Simulation summary

compound  space group  system  theory  remark  result
InP  -  iron substituting for indium (FeIn), charge -1, spin 2, about D2d symmetry, nucleus: P with 4 In at 2.56 to 2.57 Å, 6.42 Å from the atom with the most spin, mean of 4 alike  r2SCAN on HSE06 geometries  the isotropic part lacks core polarization  isotropic hfcc a(³¹P) 6.32 MHz; axial hyperfine parameter b of phosphorus-31 (with A∥ = a + 2b) 0.94 MHz
a-Ga-Zn-O (cation ratio Ga:Zn = 1:5)  -  Ga atom (neighbours O at 1.84, 1.84 and 1.86 Å; H at 1.58 Å; nearest metal Zn at 2.84 Å; 1.58 Å from the defect) at an O vacancy holding two H (charge 0; as two H on metals; the missing O was bonded to 1 Ga and 3 Zn; nearest metals Zn at 1.6 Å, Ga at 2.0 Å, Zn at 2.2 Å, Zn at 2.3 Å and Ga at 3.3 Å)  HSE06 ΔSCF on r2SCAN geometries  not checked against measurements; a learned potential made the glass  ΔBE(Ga 2p) relative to the Ga mean in the defect-free film 0.16 eV
gaseous HfF2Cl2  -  name: dichlorodifluorohafnium  G0W0@ωB97X-D3(BJ)//ωB97X-D3(BJ)  not checked against measurements  vertical ionization energy from occupied level 7 (counted from the HOMO, degenerate levels as one) 15.9 eV; vertical ionization energy from occupied level 8 (counted from the HOMO, degenerate levels as one) 16.5 eV; vertical ionization energy from occupied level 9 (counted from the HOMO, degenerate levels as one) 25.2 eV; vertical ionization energy from occupied level 10 (counted from the HOMO, degenerate levels as one) 36.4 eV
reaction Co(acac)2(g) + 0.6735 SiH(CH3)3(g) → Co(s) + 0.6735 Si(CH3)3(OC(CH3)(CHC(CH3)(O)))(g) + 0.9388 CHCCHCO(g) + 6/7 CO2(g) + 2.02 CH4(g)  -  acac: acetylacetonate  ωB97M-V with measured sublimation enthalpies  this method missed its lab check  enthalpy of reaction at 298 K 1.77 eV
cyclo[CH(SiCl3)CHCHCHCH]* → cyclo[CH(SiCl2)CHCHCHCH]* + Cl* on the Si/Ti-terminated C54-TiSi2(131) surface (axes a < b < c)  -  -  harmonic transition-state theory on r2SCAN+rVV10//rev-vdW-DF2  the same calculation in rev-vdW-DF2 missed its lab check on barriers  log₁₀ of the forward rate constant kf (s⁻¹) at 200 °C 6.9; log₁₀ of the forward rate constant kf (s⁻¹) at 300 °C 7.9; log₁₀ of the forward rate constant kf (s⁻¹) at 400 °C 8.5; log10 of the site-normalized backward rate constant in s⁻¹ at unit coverages, 300 °C -11.0; log10 of the reactive sticking coefficient at 300 °C 0.0
amorphous MgSiO3 network  -  reaction Mg-O + HCl → Mg-Cl + H-O of one molecule with one Mg-O bond, site: one bond selected for low TS energy, length: 3.71 Å, attacked Mg neighbours: 5 O, leaving O neighbours: 2 Si + 1 Mg, angles to the bond at O: 66°, 116°, 143°  r2SCAN+rVV10  this method missed its lab check on reaction energies; a learned potential made the glass; other bonds change too; the search is unsure in glasses with a metal; the molecule falls apart with no barrier; the attacked bond doesn't fully break; counted from a lower form of the glass  reaction Gibbs energy at 25 °C and 1 bar partial pressure of each gas -0.31 eV; reaction Gibbs energy at 400 °C and 1 bar partial pressure of each gas 0.29 eV; reaction Gibbs energy at 900 °C and 1 bar partial pressure of each gas 1.06 eV
AlN  -  titanium substituting for aluminum (TiAl), charge 0, spin 1/2, about Cs symmetry, nucleus: Al with 4 N at 1.86 to 1.90 Å, 3.17 Å from the atom with the most spin, mean of 2 alike  PBEsol on HSE06 geometries  -  e²qQ/h of ²⁷Al 1.94 MHz; Voronoi atomic spin population ρ 0.007 electrons
amorphous In-Ga oxide (In:Ga = 2:1)  -  In atom (bonded to 5 O; 3.56 Å from the defect) at interstitial H (charge -1; as H on metal; nearest metals In at 1.8 Å, In at 2.3 Å, Ga at 2.5 Å, In at 3.2 Å and Ga at 3.5 Å)  HSE06 on r2SCAN geometries  such values missed their lab check, which had only other elements; a learned potential made the glass; usually not the lowest form at this charge  ¹¹⁵In NMR quadrupolar coupling parameter C_Q 387 MHz
rearranged form of fluorinated β-Ga2O3(010), with terminal F and bridging F  -  recoil ejection of GaF from the surface, GaF (bridging ligands included) given a 14.49 eV kick normal to and out of the surface, 2 Ga-O, 3 Ga-F and 1 F-Ga bonds to the surface, Ga lying 1.57 Å below the top atom, 1.37 nm² lateral cell, 0 K, one MD run  r2SCAN molecular dynamics  -  ΔE_pot at 112.87 fs 8.67 eV; ΔE_pot at 143.93 fs 8.68 eV; ΔE_pot at 164.51 fs 9.11 eV; ΔE_pot at 185.03 fs 8.37 eV; ΔE_pot at 211.72 fs 9.81 eV
gas-phase silylation reaction Zn(CH3)2 + Si2H6 → Zn(SiH3)(CH3) + SiH3CH3  -  -  ωB97M-V//ωB97X-D3(BJ)  not checked against measurements  Gibbs free energy of reaction at 400 °C and 1 bar -40.0 kJ/mol
2HF-mediated cleavage of the Si–O bond in the SiO_xN_y cluster Si(NH2)2(OH)–OSiH3 in aqueous solution  -  with 3 extra water molecules treated explicitly, 1 mol L⁻¹ preassembled etchant, via an associative pathway  B3LYP-D4/C-PCM  this method missed its lab check; probably overstates the barrier, as another protonated group would leave first  ΔG(lower → upper point) at T = 25 °C using the barrier-determining pair from ωB97M-V 71.5 kJ/mol
C  Fd-3m  Be on C's site next to Mg on C's site, charge -1, spin 1/2, about Cs symmetry, nucleus: C with 4 C at 1.53 to 1.55 Å, 2.37 Å from the atom with the most spin  r2SCAN on HSE06 geometries  in a test radical the isotropic part was over 25% off the all-electron value  ¹³C isotropic hyperfine parameter a_iso 27.4 MHz; axial component b of the carbon-13 hyperfine tensor (A∥ = a + 2b) 4.35 MHz
cubic BP  -  tin substituting for boron (SnB), defect charge of +1  HSE06 (partly with r2SCAN force constants) + T-matrix  not checked against measurements; from a small supercell, whose images affect the defect strongly  lowest phonon scattering resonance frequency (sharp or broad) from phase-shift analysis 3.7 THz
bare TiN(100)  -  surface Ti atom (bonded to 5 N, and to F of the adsorbate; 0.1 Å below the adsorbate-free surface's top heavy atom; one of 2 alike) beside intact adsorbed CH2F2, coverage 0.86 per nm²  PBEsol ΔSCF on r2SCAN+rVV10 geometries  its lab check passed, but had no case like this; its calibration, in a metal, may not carry over  EB(Ti 2p3/2) (EF = 0, calibrated to one experimental line) 454.82 eV
amorphous GeSe2 network  -  one NH3 molecule, transition-state structure in one cell's limiting constriction, whose centre lies 2.15 Å from the nearest atom of the undistorted network, shortest contact 2.62 Å from guest H to host Se  r2SCAN+rVV10  a learned potential made the glass; one of the path's saddles is unconfirmed, so the barrier may be too low; a lower path may be missing  atoms-in-molecules (AIM) net molecular charge 0.01 e; r_max (longest bond in the molecule) 1.021 angstrom; Δr_max of the host atoms 1.25 angstrom; strain energy E_strain of the host glass 0.39 eV
bare Rh(111) slab  -  O atom (bonded to C; one of 3 alike) of intact adsorbed Co(CO)3(NO), adsorbed at an areal density of 1.01/nm²  PBEsol ΔSCF on r2SCAN+rVV10 geometries  not checked against measurements; at best metastable, as a reacted form is lower  ΔBE(O 1s) vs. O bonded to C in Co(CO)3(NO)(g) (adsorbate-free surface work function Φ added) -3.47 eV